Simulation summary

Task: estimate the DFT (PBEsol) result for Cu₃C [No. 182].
Answer: lowest optical phonon at the zone centre (negative if imaginary) 81.06 cm⁻¹

Q: What does DFT (r2SCAN) give for SnHfO₄ [No. 14]?
A: The lowest optical phonon at the zone centre (negative if imaginary) is 90.81 cm⁻¹.

Q: What does DFT (PBEsol) give for Al₅IrTi [No. 123]?
A: The lowest optical phonon at the zone centre (negative if imaginary) is 142.4 cm⁻¹, the resistivity from phonons at 300 K (in the basal plane) is 19.37 μΩ cm, the resistivity from phonons at 300 K (along c) is 24.71 μΩ cm, the electron-phonon coupling constant λ is 0.466 and the electrons' mean free path at 300 K is 7.170 nm.

Q: What does PET-OMat-S (machine-learned potential) give for Pd₂LaBaAs₂ [No. 164]?
A: The lowest optical phonon at the zone centre (negative if imaginary) is 62.43 cm⁻¹.